Simulation summary

Y3Ni2CuAl3, (10-10) film, about 12 Å thick (on the ordered crystal's own axes) | HSE12 | DOS within ~0.2 eV of E$_F$: 0.566 states/eV per atom
Ti$_3$Ni$_5$ (P4/mmm, #123) | WC (remark: doubtful: it includes the strain energy of another functional's geometry) | ΔH$_f$: -0.44 eV per atom
lanthanum aluminum germanide (LaAlGe), (110)-oriented film, ca. 8 Å thick, outermost aluminum exchanged for indium | DFT-PBEsol | work function: 3.70 eV
YPdZn$_4$ (F$\bar{4}$3m, #216), Ta incorporated on the Y sublattice, 1 out of 4 | MACE-MPA-0 (machine-learned potential) | substitutional energy: 2.52 eV